DFT-r2SCAN predicts that Re migration by the interstitial mechanism in Ta5N6 in P63/mcm has a Q_B(Re, TS) from Bader charge analysis of 1.25 e, a m_Re at the TS of 0.68 μ_B, a V_rel (saddle point) of 15.0 Å3 and a closest Re-N contact in the saddle-point configuration of 1.91 angstrom.